Computed values

At the r²SCAN+D3(BJ) level, Nb₃TeI₇ in P3m1, #156 (-0.8% uniaxial strain along [11-20]) shows a m_e* of 0.90 m₀. According to HISS, intermetallic BaGa in P1̄, #2 has a volume of 33.8 Å3/atom. According to TM, CrCu3 in Pmmn (on the lattice of CrRh3) has a magnetic moment of 0.94 μB/atom. According to r2SCAN meta-GGA, intermetallic AuAgIn₂ in P3m1, #156 (at 2 GPa) (remark: doubtful) has a mean magnitude of the group velocity on the Fermi surface of 10.03 10⁵ m/s. At the EV93 level, ordered Ba₀.₅Sr₀.₅AlF₅ in C2, #5 (on the lattice of BaSrGa2F10) (remark: doubtful) shows a hole effective mass (harmonic mean over directions) of 8.210 m₀. According to DFT (PBEsol), tantalum cobalt silicide (TaCoSi) in Cmcm, #63 has a bulk elastic modulus of 250 GPa. According to mTASK, ZrSi2 in Cmcm (at 20 GPa) has a DOS within ~0.2 eV of E_F of 0.150 states/eV per atom. At the HSE06 hybrid DFT level, La8Pt2Se2TeS3 in C2/m (-1.5% biaxial strain in the (100) plane) shows a volume of 27.2 Å3/atom.